Relaxed structures from a DFT study of the etch step (*Ge)2GeCl2 + HCl(g) → (*Ge)GeCl3 + *GeH (HCl breaking the Ge-Ge back bond; once the site has reacted with 1 HCl) on Ge(111), with one H on each top Ge atom

They can include metastable forms, forms that only their symmetry keeps from distorting, and reference structures, such as a clean host or a free molecule. Many lattices were held, and may come from another functional. Learned potentials proposed many of the starting structures, and made any amorphous part.

A slab (3 Cl, 54 Ge and 19 H atoms), relaxed in r2SCAN+rVV10 with the first 27 atoms held:
76
Lattice="11.9997 0 0 -5.9999 10.3921 0 0 0 27.5" pbc="T T F"
H 0 0 6
H 4 0 6
H 8 0 6
H -2 3.464 6
H 2 3.464 6
H 6 3.464 6
H -4 6.928 6
H 0 6.928 6
H 4 6.928 6
Ge 0 0 7.541
Ge 4 0 7.541
Ge 8 0 7.541
Ge -2 3.464 7.541
Ge 2 3.464 7.541
Ge 6 3.464 7.541
Ge -4 6.928 7.541
Ge 0 6.928 7.541
Ge 4 6.928 7.541
Ge 0 2.309 8.358
Ge 4 2.309 8.358
Ge 8 2.309 8.358
Ge -2 5.773 8.358
Ge 2 5.773 8.358
Ge 6 5.773 8.358
Ge -4 9.237 8.358
Ge 0 9.237 8.358
Ge 4 9.237 8.358
Ge -3.948 9.269 10.741
Ge -0.01 2.308 10.79
Ge 4.012 2.346 10.817
Ge 7.99 2.303 10.795
Ge -2.005 5.76 10.793
Ge 1.991 5.767 10.825
Ge 6 5.782 10.802
Ge 0.038 9.224 10.817
Ge 4.001 9.228 10.802
Ge 6.068 8.121 11.499
Ge 5.995 1.147 11.629
Ge 9.991 1.146 11.607
Ge 2.007 1.164 11.568
Ge -0.011 4.606 11.636
Ge 7.989 4.609 11.618
Ge -1.991 8.079 11.563
Ge 3.997 4.661 11.711
Ge 2.032 8.052 11.718
Ge 6.078 8.122 13.9
Ge 1.951 1.082 13.982
Ge 9.954 1.127 14.046
Ge -2.09 8.067 13.976
Ge 5.953 1.122 14.073
Ge -0.043 4.586 14.08
Ge 7.959 4.585 14.063
H 4.73 7.351 14.054
Ge 3.936 4.513 14.203
Ge 1.868 8.081 14.213
Ge -0.174 6.903 14.849
Ge 7.953 6.898 14.813
Ge -2.059 10.349 14.822
Ge 5.955 10.36 14.805
Ge 7.961 0.018 14.91
Ge 1.908 3.325 14.859
Ge 5.989 3.414 14.91
Ge 9.957 3.428 14.851
Ge 3.407 6.59 15.468
H 6.028 10.339 16.345
H 1.873 3.149 16.389
H 9.958 3.422 16.399
H -0.381 6.926 16.372
H -4.022 6.978 16.354
H -2.087 10.328 16.368
H 8.002 0.099 16.45
H 6.051 3.383 16.455
Cl 4.872 7.46 16.855
Cl 2.124 5.848 17.168
H 1.213 7.772 18.086
Cl 0.542 8.802 18.49

A slab (3 Cl, 54 Ge and 19 H atoms), relaxed in r2SCAN+rVV10 with the first 27 atoms held:
76
Lattice="11.9997 0 0 -5.9999 10.3921 0 0 0 27.5" pbc="T T F"
H 0 0 6
H 4 0 6
H 8 0 6
H -2 3.464 6
H 2 3.464 6
H 6 3.464 6
H -4 6.928 6
H 0 6.928 6
H 4 6.928 6
Ge 0 0 7.541
Ge 4 0 7.541
Ge 8 0 7.541
Ge -2 3.464 7.541
Ge 2 3.464 7.541
Ge 6 3.464 7.541
Ge -4 6.928 7.541
Ge 0 6.928 7.541
Ge 4 6.928 7.541
Ge 0 2.309 8.358
Ge 4 2.309 8.358
Ge 8 2.309 8.358
Ge -2 5.773 8.358
Ge 2 5.773 8.358
Ge 6 5.773 8.358
Ge -4 9.237 8.358
Ge 0 9.237 8.358
Ge 4 9.237 8.358
Ge -0.003 2.301 10.794
Ge 8.01 2.302 10.793
Ge 4.007 2.371 10.832
Ge -1.998 5.752 10.8
Ge 1.995 5.773 10.82
Ge 6.011 5.777 10.819
Ge -3.967 9.245 10.761
Ge -0.018 9.236 10.765
Ge 4.004 9.226 10.795
Ge 5.996 1.149 11.562
Ge 10.004 1.136 11.623
Ge 2.018 1.155 11.564
Ge 0.004 4.601 11.643
Ge 8.003 4.602 11.643
Ge -1.996 8.064 11.592
Ge 1.971 8.093 11.575
Ge 6.048 8.102 11.565
Ge 4.005 4.704 11.784
Ge 2 1.061 13.976
Ge 6.005 1.062 13.974
Ge -2.005 8.026 14.022
Ge 1.873 8.066 13.992
Ge 6.122 8.065 13.98
Ge 9.999 1.09 14.068
Ge -0.001 4.561 14.093
Ge 8.008 4.561 14.093
H 4.87 7.232 14.312
Ge 4.003 4.48 14.352
H 3.106 7.241 14.373
Ge -0.045 6.88 14.848
Ge -1.996 10.334 14.798
Ge 1.987 10.333 14.833
Ge 6.012 10.332 14.828
Ge 1.932 3.299 14.896
Ge 6.074 3.299 14.892
Ge 10.003 3.393 14.87
Ge -3.964 6.878 14.851
H -1.989 10.369 16.346
H 1.829 3.081 16.417
H 6.186 3.068 16.41
H 10.008 3.386 16.418
H -3.947 6.96 16.392
H -0.071 6.962 16.388
H -5.894 10.368 16.368
H 1.903 10.372 16.373
Ge 3.993 6.005 16.497
Cl 4.04 8.167 16.868
Cl 2.25 5.498 17.706
Cl 5.681 5.428 17.75

A slab (3 Cl, 54 Ge and 19 H atoms), relaxed in r2SCAN+rVV10 with the first 27 atoms held:
76
Lattice="11.9997 0 0 -5.9999 10.3921 0 0 0 27.5" pbc="T T F"
H 0 0 6
H 4 0 6
H 8 0 6
H -2 3.464 6
H 2 3.464 6
H 6 3.464 6
H -4 6.928 6
H 0 6.928 6
H 4 6.928 6
Ge 0 0 7.541
Ge 4 0 7.541
Ge 8 0 7.541
Ge -2 3.464 7.541
Ge 2 3.464 7.541
Ge 6 3.464 7.541
Ge -4 6.928 7.541
Ge 0 6.928 7.541
Ge 4 6.928 7.541
Ge 0 2.309 8.358
Ge 4 2.309 8.358
Ge 8 2.309 8.358
Ge -2 5.773 8.358
Ge 2 5.773 8.358
Ge 6 5.773 8.358
Ge -4 9.237 8.358
Ge 0 9.237 8.358
Ge 4 9.237 8.358
Ge -3.945 9.272 10.741
Ge -0.011 2.312 10.793
Ge 4.014 2.346 10.817
Ge 7.994 2.304 10.795
Ge -2.003 5.767 10.789
Ge 1.995 5.764 10.823
Ge 5.997 5.78 10.802
Ge 0.042 9.226 10.816
Ge 4.009 9.23 10.801
Ge 6.072 8.12 11.5
Ge 5.998 1.148 11.629
Ge 9.992 1.146 11.617
Ge 2.006 1.167 11.569
Ge -0.013 4.613 11.636
Ge 7.994 4.613 11.606
Ge -1.987 8.083 11.564
Ge 3.996 4.656 11.719
Ge 2.039 8.05 11.707
Ge 6.086 8.116 13.901
Ge 1.945 1.082 13.984
Ge 7.965 4.584 14.045
Ge -2.084 8.073 13.977
Ge 5.954 1.123 14.072
Ge 9.958 1.124 14.061
Ge -0.045 4.594 14.081
H 4.743 7.333 14.054
Ge 3.941 4.493 14.214
Ge 1.885 8.07 14.197
Ge 7.964 6.892 14.808
Ge -2.061 10.355 14.821
Ge 5.957 10.35 14.815
Ge 7.957 0.003 14.904
Ge 1.896 3.324 14.859
Ge 6.01 3.413 14.909
Ge 9.957 3.432 14.852
Ge -0.162 6.914 14.853
Ge 3.423 6.577 15.46
H -4.013 6.965 16.348
H 7.969 0.064 16.449
H 1.817 3.14 16.383
H 6.111 3.397 16.447
H 9.951 3.434 16.4
H -0.341 6.971 16.382
H -5.964 10.33 16.355
H -2.087 10.33 16.367
Cl 4.907 7.402 16.855
Cl 2.118 5.863 17.158
H 3.365 4.18 18.067
Cl 3.964 3.104 18.47

A slab (3 Cl, 54 Ge and 19 H atoms), relaxed in r2SCAN+rVV10 with the first 27 atoms held:
76
Lattice="11.9997 0 0 -5.9999 10.3921 0 0 0 27.5" pbc="T T F"
H 0 0 6
H 4 0 6
H 8 0 6
H -2 3.464 6
H 2 3.464 6
H 6 3.464 6
H -4 6.928 6
H 0 6.928 6
H 4 6.928 6
Ge 0 0 7.541
Ge 4 0 7.541
Ge 8 0 7.541
Ge -2 3.464 7.541
Ge 2 3.464 7.541
Ge 6 3.464 7.541
Ge -4 6.928 7.541
Ge 0 6.928 7.541
Ge 4 6.928 7.541
Ge 0 2.309 8.358
Ge 4 2.309 8.358
Ge 8 2.309 8.358
Ge -2 5.773 8.358
Ge 2 5.773 8.358
Ge 6 5.773 8.358
Ge -4 9.237 8.358
Ge 0 9.237 8.358
Ge 4 9.237 8.358
Ge -3.942 9.274 10.739
Ge -0.014 2.31 10.795
Ge 7.997 2.302 10.797
Ge 4.015 2.352 10.814
Ge -2.002 5.763 10.792
Ge 1.992 5.767 10.821
Ge 6 5.785 10.799
Ge 0.042 9.225 10.814
Ge 4.008 9.23 10.803
Ge 6.076 8.124 11.496
Ge 5.997 1.149 11.619
Ge 9.992 1.144 11.631
Ge 2.009 1.171 11.559
Ge -0.009 4.611 11.643
Ge 7.992 4.611 11.609
Ge -1.987 8.08 11.562
Ge 3.997 4.665 11.71
Ge 2.037 8.051 11.707
Ge 6.081 8.118 13.894
Ge 1.951 1.083 13.97
H 4.737 7.347 14.042
Ge -2.085 8.062 13.975
Ge 5.955 1.118 14.059
Ge 9.96 1.109 14.082
Ge -0.033 4.593 14.093
Ge 7.951 4.587 14.052
Ge 3.938 4.52 14.2
Ge 1.884 8.068 14.195
Ge 9.955 3.434 14.83
Ge 7.955 6.897 14.809
Ge -2.059 10.349 14.806
Ge 5.976 10.348 14.815
Ge 1.916 3.32 14.858
Ge 5.988 3.408 14.899
Ge -0.163 6.915 14.86
Ge 1.947 10.389 14.911
Ge 3.4 6.581 15.483
H -4.022 6.968 16.35
H 1.876 3.131 16.386
H 6.059 3.382 16.445
H 9.945 3.479 16.388
H -0.343 6.977 16.388
H -5.919 10.317 16.351
H -2.085 10.333 16.354
H 7.936 0.053 16.454
Cl 4.886 7.463 16.838
Cl 2.127 5.843 17.144
H 10.115 2.096 17.626
Cl 10.154 1.076 18.409

A slab (3 Cl, 54 Ge and 19 H atoms), relaxed in r2SCAN+rVV10 with the first 27 atoms held:
76
Lattice="11.9997 0 0 -5.9999 10.3921 0 0 0 27.5" pbc="T T F"
H 0 0 6
H 4 0 6
H 8 0 6
H -2 3.464 6
H 2 3.464 6
H 6 3.464 6
H -4 6.928 6
H 0 6.928 6
H 4 6.928 6
Ge 0 0 7.541
Ge 4 0 7.541
Ge 8 0 7.541
Ge -2 3.464 7.541
Ge 2 3.464 7.541
Ge 6 3.464 7.541
Ge -4 6.928 7.541
Ge 0 6.928 7.541
Ge 4 6.928 7.541
Ge 0 2.309 8.358
Ge 4 2.309 8.358
Ge 8 2.309 8.358
Ge -2 5.773 8.358
Ge 2 5.773 8.358
Ge 6 5.773 8.358
Ge -4 9.237 8.358
Ge 0 9.237 8.358
Ge 4 9.237 8.358
Ge -3.943 9.27 10.739
Ge -0.014 2.309 10.795
Ge 7.996 2.303 10.797
Ge 4.014 2.351 10.814
Ge -2.003 5.761 10.792
Ge 1.992 5.767 10.822
Ge 5.998 5.784 10.799
Ge 0.04 9.225 10.815
Ge 4.007 9.232 10.803
Ge 6.074 8.123 11.495
Ge 5.996 1.15 11.619
Ge 9.991 1.145 11.63
Ge 2.009 1.167 11.559
Ge -0.009 4.61 11.643
Ge 7.99 4.612 11.61
Ge -1.987 8.079 11.563
Ge 3.996 4.663 11.712
Ge 2.036 8.052 11.709
Ge 6.078 8.117 13.893
Ge 1.95 1.083 13.968
H 4.735 7.345 14.043
Ge -2.086 8.063 13.977
Ge 5.956 1.12 14.06
Ge 9.959 1.111 14.081
Ge -0.033 4.593 14.092
Ge 7.952 4.588 14.053
Ge 3.937 4.519 14.203
Ge 1.882 8.068 14.197
Ge 9.955 3.434 14.832
Ge 7.954 6.898 14.809
Ge 5.975 10.348 14.811
Ge -2.059 10.351 14.805
Ge 1.914 3.319 14.858
Ge 5.988 3.41 14.9
Ge -0.164 6.915 14.86
Ge 1.947 10.39 14.911
Ge 3.396 6.579 15.487
H -4.026 6.972 16.35
H -5.917 10.316 16.346
H 1.873 3.128 16.386
H 6.06 3.382 16.446
H 9.946 3.482 16.39
H -0.343 6.974 16.388
H -2.087 10.335 16.353
H 7.937 0.055 16.453
Cl 4.879 7.464 16.843
Cl 2.124 5.839 17.149
H 10.15 2.122 17.703
Cl 10.181 1.063 18.43

A slab (3 Cl, 54 Ge and 19 H atoms), relaxed in r2SCAN+rVV10 with the first 27 atoms held:
76
Lattice="11.9997 0 0 -5.9999 10.3921 0 0 0 27.5" pbc="T T F"
H 0 0 6
H 4 0 6
H 8 0 6
H -2 3.464 6
H 2 3.464 6
H 6 3.464 6
H -4 6.928 6
H 0 6.928 6
H 4 6.928 6
Ge 0 0 7.541
Ge 4 0 7.541
Ge 8 0 7.541
Ge -2 3.464 7.541
Ge 2 3.464 7.541
Ge 6 3.464 7.541
Ge -4 6.928 7.541
Ge 0 6.928 7.541
Ge 4 6.928 7.541
Ge 0 2.309 8.358
Ge 4 2.309 8.358
Ge 8 2.309 8.358
Ge -2 5.773 8.358
Ge 2 5.773 8.358
Ge 6 5.773 8.358
Ge -4 9.237 8.358
Ge 0 9.237 8.358
Ge 4 9.237 8.358
Ge -0.007 2.309 10.795
Ge 8.005 2.297 10.789
Ge 4.01 2.368 10.839
Ge -1.992 5.756 10.789
Ge 1.998 5.773 10.827
Ge 6.01 5.787 10.812
Ge -0.003 9.227 10.775
Ge 4 9.225 10.797
Ge -3.972 9.264 10.752
Ge 6.051 8.113 11.55
Ge 5.998 1.138 11.576
Ge 10 1.137 11.618
Ge 2.012 1.168 11.576
Ge 0.003 4.606 11.649
Ge 8.006 4.604 11.601
Ge -2.01 8.072 11.562
Ge 1.984 8.082 11.626
Ge 4.012 4.703 11.788
Ge 6.01 1.032 13.994
Ge 1.985 1.078 13.994
Ge 8.01 4.561 14.035
Ge -2.077 8.036 13.979
Ge 6.064 8.065 13.96
Ge 9.992 1.096 14.063
Ge -0.01 4.58 14.102
Ge 1.846 8.051 14.063
H 4.783 7.262 14.241
Ge 4.032 4.448 14.358
H 3.034 7.207 14.55
Ge -0.138 6.906 14.835
Ge 7.974 6.866 14.818
Ge -2.017 10.328 14.797
Ge 5.998 10.332 14.822
Ge 1.929 3.319 14.916
Ge 6.116 3.279 14.865
Ge 9.994 3.402 14.856
Ge 2.002 10.325 14.863
H -2.012 10.331 16.345
H 1.843 3.14 16.447
H 6.311 3.125 16.382
H 9.967 3.413 16.404
H 7.995 6.911 16.363
H -0.302 7.021 16.361
H -5.925 10.369 16.364
H 1.954 10.372 16.407
Ge 3.965 5.836 16.559
Cl 4.681 7.846 17.027
Cl 1.953 5.92 17.382
Cl 4.975 4.663 18.088

A slab (3 Cl, 54 Ge and 19 H atoms), relaxed in r2SCAN+rVV10 with the first 27 atoms held:
76
Lattice="11.9997 0 0 -5.9999 10.3921 0 0 0 27.5" pbc="T T F"
H 0 0 6
H 4 0 6
H 8 0 6
H -2 3.464 6
H 2 3.464 6
H 6 3.464 6
H -4 6.928 6
H 0 6.928 6
H 4 6.928 6
Ge 0 0 7.541
Ge 4 0 7.541
Ge 8 0 7.541
Ge -2 3.464 7.541
Ge 2 3.464 7.541
Ge 6 3.464 7.541
Ge -4 6.928 7.541
Ge 0 6.928 7.541
Ge 4 6.928 7.541
Ge 0 2.309 8.358
Ge 4 2.309 8.358
Ge 8 2.309 8.358
Ge -2 5.773 8.358
Ge 2 5.773 8.358
Ge 6 5.773 8.358
Ge -4 9.237 8.358
Ge 0 9.237 8.358
Ge 4 9.237 8.358
Ge -0.004 2.299 10.793
Ge 8.007 2.297 10.792
Ge 4.004 2.363 10.849
Ge -1.996 5.763 10.781
Ge 1.999 5.779 10.82
Ge 6.008 5.783 10.816
Ge 0.002 9.243 10.771
Ge 4.006 9.22 10.801
Ge -3.987 9.254 10.765
Ge -1.998 8.083 11.541
Ge 10.003 1.133 11.619
Ge 2.006 1.157 11.603
Ge 6 1.15 11.6
Ge 0.001 4.606 11.609
Ge 8.01 4.605 11.596
Ge 1.983 8.089 11.618
Ge 6.04 8.097 11.598
Ge 4.007 4.701 11.782
Ge -2.008 8.053 13.945
Ge 1.975 1.056 14.035
Ge 6.026 1.053 14.031
Ge -0.011 4.577 14.046
Ge 8.033 4.573 14.027
Ge 6.109 8.034 14.026
Ge 10.002 1.086 14.064
Ge 1.89 8.042 14.053
Ge 4.016 4.418 14.35
H 4.87 7.203 14.409
H 3.11 7.226 14.495
Ge 10.009 3.398 14.838
Ge -3.921 6.876 14.807
Ge -0.091 6.889 14.81
Ge -1.999 10.328 14.813
Ge 1.898 3.32 14.898
Ge 6.134 3.314 14.883
Ge 2.014 10.315 14.867
Ge 5.987 10.306 14.862
H -3.773 6.914 16.34
H -0.281 6.949 16.336
H 6.323 3.247 16.411
H 1.747 3.253 16.433
H 10.003 3.426 16.386
H -1.995 10.29 16.36
H 1.988 10.347 16.412
H 6.019 10.332 16.408
Ge 3.996 5.623 16.618
Cl 5.57 6.941 17.331
Cl 2.224 6.631 17.358
Cl 4.121 3.934 17.994
